First-principles data

At the the study of adsorption in HSE06 (starting from r²SCAN's structures) level, the (111) surface plane of Cu2C3Se3 [P-1] shows a H adsorption energy (HSE06) of 0.459 eV.
At the the study of adsorption in HSE06 (starting from r²SCAN's structures) level, the (40-1) surface of Mg4Zr [C2/m] shows a H adsorption energy (HSE06) of -0.62 eV, a S adsorption energy (HSE06) of -2.59 eV and a HSE06 adsorption energy of H relative to that of S of 1.98 eV.
According to the study of adsorption in HSE06 (starting from r²SCAN's structures), the (112) surface plane of Tb4Ru3Cu [P4/mmm] has a H adsorption energy (HSE06) of -1.28 eV, a HSE06 adsorption energy of CH3 of -0.24 eV and a HSE06-calculated ΔE_H* − ΔE_CH3* of -1.04 eV.
According to the study of adsorption in HSE06 (starting from r²SCAN's structures), the (101) surface of Hf2Ni3Si4 [Cmce] has a H adsorption energy (HSE06) of -0.85 eV, a HSE06 adsorption energy of CO of -1.564 eV and a HSE06-calculated ΔE_H* − ΔE_CO* of 0.72 eV.
At the the study of adsorption in HSE06 (starting from r²SCAN+rVV10's structures) level, the (010) surface plane of Ag2HgGeSeS3 [Cm] (remark: at this coverage) shows a H adsorption energy (HSE06) of 0.74 eV.
At the the study of adsorption in HSE06 (starting from r²SCAN's structures) level, the (201) surface plane of Tb2Pd2In [P4/mbm] shows a H adsorption energy (HSE06) of -0.49 eV, a S adsorption energy (HSE06) of -2.336 eV and a HSE06 adsorption energy of H relative to that of S of 1.84 eV.
According to the study of adsorption in HSE06 (starting from r²SCAN's structures), the (3-2-12) surface plane of Ti6GaC [R-3] has a H adsorption energy (HSE06) of -1.06 eV, a S adsorption energy (HSE06) of -3.93 eV and a HSE06 adsorption energy of H relative to that of S of 2.87 eV.
According to the study of adsorption in HSE06 (starting from r²SCAN's structures), the (001) surface plane of Hf2GaSb3 [P-4m2] has a H adsorption energy (HSE06) of -0.054 eV.
According to the study of adsorption in HSE06 (starting from r²SCAN's structures), the (105) surface plane of Pd4Cu [I4/mmm] has a H adsorption energy (HSE06) of -0.63 eV, a HSE06 adsorption energy of CO of -1.927 eV and a HSE06-calculated ΔE_H* − ΔE_CO* of 1.30 eV.
According to the study of adsorption in HSE06 (starting from r²SCAN's structures), the (001) surface plane of HfTi2N [C2/m] has a H adsorption energy (HSE06) of -1.56 eV, a N adsorption energy (HSE06) of -3.31 eV and a HSE06 adsorption energy of H relative to that of N of 1.755 eV.
According to the study of adsorption in HSE06 (starting from r²SCAN's structures), the (101) surface of Zr4C3 [C2/m] has a H adsorption energy (HSE06) of -0.89 eV, a N adsorption energy (HSE06) of -3.43 eV and a HSE06 adsorption energy of H relative to that of N of 2.538 eV.
According to the study of adsorption in HSE06 (starting from r²SCAN's structures), the (100) surface of Ti3AlC4 [Pm-3m] (remark: on one of two sides that nearly tie) has a H adsorption energy (HSE06) of -1.46 eV and a HSE06 adsorption energy of H relative to that of S of 0.25 eV.
According to the study of adsorption in HSE06 (starting from r²SCAN+rVV10's structures), the (100) surface plane of AgSbTe [C2/m] has a H adsorption energy (HSE06) of 0.79 eV, a Cl adsorption energy (HSE06) of 0.18 eV and a HSE06 adsorption energy of H relative to that of Cl of 0.61 eV.
At the the study of adsorption in HSE06 (starting from r²SCAN's structures) level, the (11-20) surface plane of rhombohedral LaAlO3 shows a H adsorption energy (HSE06) of 1.07 eV.
At the the study of adsorption in HSE06 (starting from r²SCAN's structures) level, the (11-20) surface plane of ordered Ga0.5Al0.5Sb [R3m] (remark: at this coverage) shows a H adsorption energy (HSE06) of 0.47 eV.
According to the study of adsorption in HSE06 (starting from r²SCAN's structures), the (010) surface plane of Cu2CdSiTeS3 [Cm] (remark: at this coverage) has a H adsorption energy (HSE06) of 0.87 eV.
At the the study of adsorption in HSE06 (starting from r²SCAN's structures) level, the (110) surface of Nb5Te4 [I4/m] shows a H adsorption energy (HSE06) of 0.26 eV.
At the the study of adsorption in HSE06 (starting from r²SCAN's structures) level, the (0001) surface plane of Bi2Si3O9 [P6_3/m] shows a H adsorption energy (HSE06) of 0.59 eV.
At the the study of adsorption in HSE06 (starting from r²SCAN's structures) level, the (130) surface plane of ScTi4N6 [Cmcm] shows a H adsorption energy (HSE06) of -0.63 eV.
At the the study of adsorption in HSE06 (starting from r²SCAN+rVV10's structures) level, the (010) surface of Sb4Te3S3 [Pmc21] shows a H adsorption energy (HSE06) of 0.37 eV.
According to the study of adsorption in HSE06 (starting from r²SCAN's structures), the (112) surface plane of Er3Rh7P4 [C2/m] has a H adsorption energy (HSE06) of -1.13 eV, a HSE06 adsorption energy of CO of -2.158 eV and a HSE06-calculated ΔE_H* − ΔE_CO* of 1.02 eV.
According to the study of adsorption in HSE06 (starting from r²SCAN's structures), the (001) surface of Hf2MoHg [P4/mmm] has a H adsorption energy (HSE06) of -0.888 eV.
At the the study of adsorption in HSE06 (starting from r²SCAN's structures) level, the (010) surface plane of HfTi2C3 [Immm] shows a H adsorption energy (HSE06) of -0.87 eV, a N adsorption energy (HSE06) of -0.24 eV and a HSE06 adsorption energy of H relative to that of N of -0.64 eV.
At the the study of adsorption in HSE06 (starting from r²SCAN's structures) level, the (110) surface plane of Ba2NiUO6 [Fm-3m] shows a H adsorption energy (HSE06) of -0.87 eV.